Computed values

clean Pt(111), Si atom (in SiH; bonded to H, and to 3 Pt of the surface; one of 2 alike) of reacted Si2H6 (split into 2 × SiH (on Pt) and 4 × H (on Pt)), coverage 0.94 per nm² | PBEsol ΔSCF on r2SCAN+rVV10 geometries (remark: not checked against measurements; other products may be lower) | E_B(Si 2p3/2) + Φ(adsorbate-free surface) − E_B(Si 2p3/2, Si bonded to 3 H and Si in Si2H6 gas): -0.99 eV
(101) face of alpha-cristobalite SiO2 carrying 4.9 hydroxyls per square nanometre as single silanols, Ga atom (bonded to 3 C, and to O of the surface) of intact adsorbed Ga(iPr)3, coverage 0.61 per nm² | HSE06 ΔSCF on r2SCAN+rVV10 geometries (remark: not checked against measurements) | core-level Ga 2p3/2 binding-energy shift (relative to Ga bonded to 3 C in gaseous Ga(iPr)3): -1.15 eV